| formula | space group | theory | remark | result |
|---|---|---|---|---|
| trigonal RbAg$_{2}$FeV$_{2}$O$_{8}$ | P-3 | r2SCAN+U | - | m$_{e}$* 5.30 m_0 |
| orthorhombic SrCo$_{2}$AsN | Cmcm | DFT-r2SCAN | metallic, and in good metals electrons carry most of the heat | bulk/shear modulus ratio 1.47; longitudinal sound velocity v$_{L}$ 5.23 km s⁻¹; S-wave velocity V$_{S}$ 3.13 km s⁻¹; mean sound velocity v$_{m}$ 3.46 km s⁻¹; θ$_{Debye}$ 420 K; minimal lattice thermal conductivity (k$_{min}$) 1.1 W/m-K |